Simulation summary

DFT-PBE predicts that the (10-10) surface of CaMg2 (space group P63/mmc) (film 5.4 angstroms in thickness) has a work function of 2.9 eV.

DFT-PBE predicts that the (001) surface of YIn2N3 (space group Immm) (film 10.0 angstroms in thickness) has a work function of 4.9 eV.

DFT-PBEsol predicts that the (10-10) surface of AgCu2 (space group P-3m1) (film 7.0 angstroms in thickness) has a work function of 4.6 eV.

DFT (LDA) gives a free-standing 2D crystal of HfZrTiSe6 (space group R3) (1 ML) a work function of 5.5 eV.

rev-vdW-DF2 predicts that the (11-20) surface of MoP (space group P-6m2) (4.9 Å film) has a work function of 5.0 eV.

DFT-PBE gives the (001) surface of orthorhombic MnP (space group Pnma) (11.7 Å film) a work function of 4.9 eV.

DFT-PBE predicts that the (100) surface of NiFe (space group P4/nmm) (film 7.5 angstroms in thickness) has a work function of 4.2 eV.

DFT-PBEsol predicts that the (111) surface of fluorite-type CoSi2 (film 9.2 angstroms in thickness) has a work function of 5.2 eV. Experimentally, CoSi2 (Fm-3m) has a work function of 4.4 eV.

DFT-PBEsol predicts that the (100) surface of VCoSi (space group Pnma) (film 8.9 angstroms in thickness) has a work function of 4.9 eV.

DFT-PBE predicts that the (110) surface of FeNi3ZnAl3 (space group P4mm) (film 10.3 angstroms in thickness) has a work function of 4.7 eV.

DFT-PBE predicts that the (100) surface of HfZrNbN3 (space group P21/m) (11.2 Å film) has a work function of 4.3 eV.

DFT-PBE predicts that the (100) surface of CaCu2Si2 (space group I4/mmm) (film 6.1 angstroms in thickness) has a work function of 4.1 eV.

revPBE predicts that a thin film exposing the (10-10) face of TaN (ca. 8 Å thick) has a work function of 3.9 eV.

WC gives the (001) surface of PdSi (space group P213) (film 4.9 angstroms in thickness) a work function of 4.7 eV.

DFT-PBE gives the (11-20) surface of Ge3C (space group R3m) (5.5 Å film) a work function of 4.6 eV.

PW91 predicts that the (11-20) surface of CdPb (space group P-6m2) (8.5 Å film) has a work function of 3.4 eV.

PW91 gives the (11-20) surface of LiFeN (space group P63mc) (film 8.8 angstroms in thickness) (remark: doubtful) a work function of 3.3 eV.

DFT-PBEsol gives the (100) surface of FeVSi2 (space group P21) (4.6 Å film) (remark: doubtful) a work function of 4.6 eV.

DFT-PBE predicts that the (110) surface of WMo6 (space group C2/m) (film 4.3 angstroms in thickness) has a work function of 4.3 eV.

PBE+rVV10L predicts that the (10-10) surface of TiS (space group P63/mmc) (11.3 Å film) has a work function of 4.0 eV.

DFT (LDA) gives the (010) surface of Pt2In3Al (space group Cmmm) (18.8 Å film) a work function of 4.5 eV.

DFT-PBE gives the (11-20) surface of RuCoAl4 (space group R-3m) (film 4.1 angstroms in thickness) a work function of 4.2 eV.

DFT-PBE predicts that the (010) surface of TiTaW2 (space group Cmm2) (6.8 Å film) has a work function of 4.8 eV.

DFT-r2SCAN predicts that a thin film exposing the (110) face of CdSe (thickness ~8 Å, Te replacing the outermost Se atoms) has a work function of 4.8 eV.